Simulation summary

the gas-phase dissociative electron attachment e⁻ + ZnMe(CF3) → Zn(CF3) + CH3⁻ was studied in PBE0-D3(BJ)//ωB97X-D3(BJ) (remark: not checked against measurements), where its thermochemical threshold E_th(0 K) equals 3.12 eV.

P42/mnm SnO2 containing 5.7×10²⁰ Ce atoms/cm³ in place of 2.08% of the Sn atoms (periodic array of neutral dopants, at the undoped r2SCAN lattice, no spin-orbit coupling) was studied in TASK on r2SCAN geometries (remark: not checked against measurements), where its valence-band shift ΔE_v relative to the undoped crystal, aligned at the host cores equals -0.006 eV, its spectral weight P_Km(k) of the valence band edge state equals 99 %, its percentage contribution of cerium to the valence band maximum (VBM) equals 0.0 %, its CBM energy of the doped crystal relative to the pristine CBM, after alignment at the host cores equals 0.122 eV, its Bloch spectral weight of the CB edge equals 95 % and its Ce share of the CB edge equals 0.1 %.

Within HSE06 on r2SCAN geometries, selenium on a carbon site at a coherent twin boundary (CTB) on (111) in C (space group Fd-3m, #227) (charge 0) (remark: not checked against measurements; a lower structure may be missing) is found to have a ΔE_seg (site adjacent to the fault plane, nearest position, negative = segregation favored) of -0.429 eV.

outward hopping of H at the Al termination of Al3Ta(110) (the most weakly bound atom of an adsorbed layer of 10.0 H atoms/nm² (7 per cell), with the others left on the surface, from its most stable site up to 2.15 Å deep to that on the surface) was studied in BEEF-vdW on rescaled rev-vdW-DF2 geometries (remark: not checked against measurements), where its overall classical barrier height (ZPE excluded) equals 0.21 eV.

a substitutional S atom in the top layer of Pt(111) (S relaxes off the site) was studied in rev-vdW-DF2 (remark: this method missed its lab check on pure metals; metastable, as the impurity lies lower away from the site), where its S_Pt defect formation energy with chemical potentials from gas-phase H2S minus H2 for S and the elemental solid for Pt equals -0.51 eV and its E_segr from a like site at 4.6 Å depth to this site (negative if exothermic) equals -1.31 eV.

the loss of H⁻ from GeH(NH2) on gas-phase electron attachment to leave neutral Ge(NH2) was studied in CCSD(T)//ωB97X-D3(BJ) (remark: not checked against measurements), where its thermochemical threshold E_th(0 K) equals 2.23 eV.

Within PBEsol on r2SCAN geometries, an extra Mo atom in amorphous Ni50Ta50 (relaxed from the largest voids, mean over sites) (remark: not checked against measurements; a learned potential made the glass) is found to have an insertion energy relative to bulk Mo of 0.82 eV and a saddle-point energy of the lowest-barrier hop relative to bulk Mo of 2.24 eV.

Within HSE06 on r2SCAN geometries, an O atom (bonded to 1 In and 2 Zn; 1.88 Å from the defect) at interstitial H (charge -1; as a hydroxyl; nearest metals Zn at 2.3 Å, In at 2.5 Å, In at 2.6 Å, In at 3.0 Å and Ga at 3.5 Å) in low-density non-crystalline InGaZnO4 (mass density 5.53 g/cm³) (remark: such values missed their lab check; a learned potential made the glass; metals trap two of the electrons, and in HSE06 such forms are almost never as stable as charge +1; includes a lasting rearrangement of the glass) is found to have a ¹⁷O QCC (C_Q) of 3.65 MHz.

Within scalar-relativistic CCSD(T), a single gas-phase pair of neutral Ar and Tc atoms (lowest electronic state found, spin-unrestricted) (remark: unlike r2SCAN's) is found to have a N_α − N_β at R = 0.35 Å of 1, a N_α − N_β at R = 0.4 Å of 1 and a N_α − N_β at R = 1.2 Å of 1.

Within PBEsol at r2SCAN's lattice, N_C-H_i in 4H-SiC (4H polytype, charge 0, Cs symmetry) is found to have a ⟨d(H–Si)⟩ over 2 Si neighbors of the defect H of 1.692 Å and a ⟨d(N–Si)⟩ over 2 Si neighbors of the defect N of 1.851 Å.

gaseous InMe(tBu) (name: (tert-butyl)(methyl)indium) was studied in B2GP-PLYP-D3(BJ)//ωB97X-D3(BJ) (remark: not checked against measurements), where its VIE equals 6.49 eV, its adiabatic IP equals 5.61 eV, its electron affinity at the fixed neutral geometry equals 0.97 eV, its EA_ad equals 1.35 eV and its vertical detachment energy (VDE) of the anion equals 1.54 eV.

Within transition-state theory on r2SCAN+rVV10, the reaction O-[C4H12NSi]* + MoCl5 → O-MoCl4* + [C4H12NSi]Cl* at a full inhibitor layer of bis(dimethylamino)dimethylsilane (bound by SiMe2(NMe2)2 + H* → SiC4H12N* + C2H7N; 1.9 per nm²), less one molecule per cell, on disordered RuO2 on Ru(0001) with an OH density of 3.8 nm⁻² (ruthenium native-oxide model) (1.57 nm² cell, gas at 10 Pa) (remark: not checked against measurements; a lower path may exist; from a constrained structure, not a true saddle; one patch of a glass that a learned potential made; with estimated vibrations) is found to have a log10 of the fraction of impinging molecules that react at 400 °C of -23.5.